{"compound": "La2ZnMnO6", "space_group": "C2/m", "method": "r2SCAN+U", "electron band mass [m_0]": 1.10}
{"compound": "lead(II) oxide (PbO)", "space_group": "Fmm2", "method": "r2SCAN+rVV10", "electron band mass [m_0]": 0.48}